Simulation summary

| Formula | Space group | System | Method | Remark | Result |
|---|---|---|---|---|---|
| vanadium tin platinum telluride (VSn2Pt2Te10) | P-3m1, no. 164 | - | SevenNet-0 (machine-learned potential) | doubtful: it includes the strain energy of another functional's geometry | E_f -0.30 eV per atom |
| GaAl4N2P3 | R3m, no. 160 | (10-10) biaxial strain, ε = -1.6% | PET-MAD-S 1.6 (machine-learned potential) | - | E_strained − E_unstrained 6.079 meV per atom; mean in-plane normal stress in the tension-positive convention -3.777 GPa |
| LaPt3Ge | P4mm | - | DFT-PBEsol | - | ρ 14.02 g/cm³; average nearest-neighbor distance ⟨dNN⟩ 2.541 Å; a-axis length 4.102 Å; lattice parameter c 5.610 Å; mean distance between the lanthanum site and the 8 closest atoms 3.156 Å |
| intermetallic Fe3Ir | Immm, no. 71 | - | DFT-r2SCAN | - | near-Fermi-level density of states (DOS, window half-width ≈ 0.2 eV) 0.405 states/eV per atom; Fermi velocity averaged over the Fermi surface 4.962 10⁵ m/s; spin polarization ratio near the Fermi energy -14.29 %; maximum atom-resolved spin moment 2.954 μ_B |
| CdHgSSe | P2221, no. 17 | - | PBEsol+D3 | doubtful: it includes the strain energy of another functional's geometry | configurational energy (Pmm2 ordering taken as zero) 0.016 meV per atom |
| zirconium tin platinum selenide (ZrSnPtSe6) | P3m1, no. 156 | (0001) plane strained biaxially by +3%, remaining dimensions unchanged | r²SCAN+D3(BJ) | - | E_strained − E_unstrained 21.31 meV per atom; mean in-plane normal stress in the tension-positive convention 4.381 GPa |
| lithium ytterbium silver antimonide (LiYbAg2Sb2) | P-3m1, no. 164 | (0001) plane strained biaxially by +3%, remaining dimensions unchanged | DFT-r2SCAN | doubtful | E_strained − E_unstrained 16.98 meV per atom |
| intermetallic Ta6MoW4Ni | Imm2, no. 44 | - | DFT-r2SCAN | - | V/N 16.4 Å³ per atom |
| Zr4N2O5 | I4cm, no. 108 | - | TASK | - | effective mass of electrons 0.83 m_e |
| intermetallic ZrScGa4 | P6/mmm, no. 191 | - | DFT-HSE06 | - | calculated bandgap 0.00 eV |
| ZrTi3Ge2 | Fmm2 | +0.8% uniaxial strain along [100] | SevenNet-0 (machine-learned potential) | - | V/N 17.7 Å³ per atom |
| La2TiN2Se2 | I4/mmm, no. 139 | - | RPA@r²SCAN | - | E_f -1.88 eV per atom |